Calculated properties

NiCoGeSi$_3$ (R3m) by HSE06 -> lowest optical phonon at the zone centre (negative if imaginary) 101.2 cm⁻¹